DFT results

## YbTe [Fm-3m]
AM05 results
remark: the same as its TO mode, since it is a metal in this method
LO phonon at Γ: 123 cm⁻¹
lab value: zone-centre LO phonon 145 cm⁻¹ (IR)